Simulation summary

Mg7NiO8 [P4/mmm], In substituting for Mg (site 3 of 4), 1 in 28 by DFT (r2SCAN) -> M_tot per cell 7 μB, maximum local spin moment 1.503 μB
Cd4Se3Te [R3m] by hybrid DFT (HSE06) -> lattice parameter a 4.418 Å, unit cell dimension c 43.32 Å, calculated density 5.540 g/cm^3, mean distance to the closest neighbouring atom 2.678 Å, minimum atomic pair distance r_min 2.652 Å
TlF3 [Pnma], (010) surface, 10.6 Å film by hybrid DFT (HSE06) -> γ_surf 0.14 J/m2
AuCu8 [I4/mmm], (100) surface, 11.6 Å film by hybrid DFT (HSE06) (remark: doubtful: it includes the strain energy of another functional's geometry) -> γ_surf 1.46 J/m2
GaAl2PAs2 [P3m1], substitutional magnesium on the gallium site (next to 1 As and 3 P), 1 out of 8 by hybrid DFT (HSE06) -> computed largest gap near EF 1.980 eV, computed E_LUMO − E_HOMO 0.000 eV
Cs3F2Cl (10-10) [P-3m1], 7.6 Å thin film by r2SCAN+rVV10 -> electron affinity 0.82 eV
ScCuZrSe4 [Imma], neutral O interstitial, 28-atom cell, from the pure elements by DFT (r2SCAN) -> energy of formation -1.20 eV
CrSbSe [P213] by DFT (r2SCAN) -> maximum local spin moment 3.160 μB